First-principles data

FeRh4CuGa2 [P4/mmm] / LDA / net magnetization: 0.55 Bohr magnetons per atom
FeCdSi5 [Ama2] / LDA / electronic density of states near the Fermi level (within about 0.4 eV): 0.493 states/eV per atom
GeHf<sub>4</sub>C<sub>4</sub>Sn [I-4, No. 82] / WC (remark: doubtful: it includes the strain energy of another functional's geometry) / formation energy from the elements: 0.07 eV atom⁻¹
BSiSbN<sub>4</sub> [R3, No. 146] / r2SCAN / atomic volume: 14.6 Å³ per atom
CoPt<sub>2</sub>Pd<sub>2</sub> [I4/mmm, No. 139] / PBEsol+DMFT / computed band gap E<sub>g</sub>: 0.00 eV
Pb<sub>3</sub>ZrTi<sub>2</sub>O<sub>9</sub> [P4/mmm, No. 123] / r2SCAN / conduction-band effective mass: 0.79 m_e
ScTiZr<sub>6</sub> [P-6m2, No. 187] / PBEsol+DMFT / maximum long-time d-shell magnetic moment in the paramagnetic phase: 0.168 Bohr magnetons / maximum equal-time d-shell moment: 1.635 Bohr magnetons / mass enhancement factor: 1.045
Ca<sub>2</sub>Ir<sub>3</sub>As<sub>4</sub> [P4mm, No. 99] / LAK / electronic density of states near the Fermi level (within about 0.2 eV): 0.334 states/eV per atom
MgCu4In [F-43m] / LDA / electronic density of states near the Fermi level (within about 0.2 eV): 0.453 states/eV per atom
CsLiHg<sub>4</sub>Bi<sub>2</sub> [P3m1, No. 156] / r2SCAN / electronic density of states near the Fermi level (within about 0.2 eV): 0.236 states/eV per atom
SbGaO<sub>3</sub> [R3m, No. 160] / r2SCAN / atomic volume: 12.7 Å³ per atom
elemental chlorine (Cl) [Cmce, No. 64] / HSE06+D3 / computed band gap E<sub>g</sub>: 4.40 eV